| crystal | space group | case | functional | remark | result |
|---|---|---|---|---|---|
| Ti3PbB (titanium lead boride) | Pm-3m | - | optB88-vdW | - | density of states within about 0.2 eV of the Fermi level 0.812 states/eV per atom |
| Mg-Sc-Sn compound Mg2ScSn | P4/mmm | -1.2% isotropic strain within the (001) plane | DFT (PBEsol) | - | density of states within about 0.2 eV of the Fermi level 0.367 states/eV per atom; mean Fermi velocity 6.485 10⁵ m/s; energy relative to the unstrained cell 2.876 meV/atom; mean in-plane stress, positive in tension -1.870 GPa |
| YZrB4 (yttrium zirconium boride) | Immm | - | HISS | - | density of states within about 0.2 eV of the Fermi level 0.157 states/eV per atom |
| MgGdCu2 | Fm-3m | - | HISS | - | density of states within about 0.2 eV of the Fermi level 0.401 states/eV per atom; spin polarisation near the Fermi level -8.23 %; shear modulus (Hill average) 26.64 GPa; Young's modulus (Hill average) 70.37 GPa; elastic constant C11 103.8 GPa; elastic constant C12 46.18 GPa |
| Ag2CuSbTe4 | I-42m | -1% uniaxial strain along [100] | DFT (PBEsol) | - | density of states within about 0.2 eV of the Fermi level 0.450 states/eV per atom; energy relative to the unstrained cell 0.224 meV/atom; uniaxial stress, positive in tension -0.226 GPa |
| LaCoNiAs2 (lanthanum cobalt nickel arsenide) | I-4m2 | -3% uniaxial deformation along [001] | optB86b-vdW | - | density of states within about 0.2 eV of the Fermi level 0.874 states/eV per atom; spin polarisation near the Fermi level -35.81 %; largest spin moment on one atom 0.371 μB; energy relative to the unstrained cell 3.344 meV/atom; uniaxial stress, positive in tension -2.369 GPa |
| Nb3Au2 | I4/mmm | - | DFT (PBEsol) | - | density of states within about 0.2 eV of the Fermi level 0.677 states/eV per atom |
| SrRh2Zn | R-3m | - | optPBE-vdW | - | density of states within about 0.2 eV of the Fermi level 0.833 states/eV per atom; mean Fermi velocity 2.005 10⁵ m/s; shear modulus (Hill average) 28.62 GPa; Young's modulus (Hill average) 75.77 GPa; elastic constant C11 185.0 GPa; elastic constant C12 75.80 GPa |
| Sc4NbTe4 (scandium niobium telluride) | C2/m | at the lattice parameters of Sc4SbTe4 | DFT (PBEsol) | - | density of states within about 0.2 eV of the Fermi level 0.612 states/eV per atom |
| Ca-Mg-Zn-Al compound CaMgZnAl | F-43m | P = 6 GPa | WC | - | density of states within about 0.2 eV of the Fermi level 0.287 states/eV per atom; mean Fermi velocity 9.342 10⁵ m/s |
| Nb-Ru-Al compound NbRu2Al | Fm-3m | -1.6% uniaxial deformation along [001] | DFT-LDA | - | density of states within about 0.2 eV of the Fermi level 0.089 states/eV per atom; energy relative to the unstrained cell 3.985 meV/atom; uniaxial stress, positive in tension -5.785 GPa |
| La-Cu-In compound La4CuIn | P4/mmm | - | DFT (PBEsol) | doubtful | density of states within about 0.2 eV of the Fermi level 1.340 states/eV per atom |